Q: What does r2SCAN give for tetragonal AgCa4Zn (P4/mmm, no. 123)?
A: The Ag 4d PDOS per atom integrated over occupied states is 9.9, the occupied Ag 4d band center relative to the Fermi level is -4.99 eV, the Zn 3d PDOS per atom integrated over occupied states is 10 and the occupied Zn 3d band center relative to the Fermi level is -7.13 eV.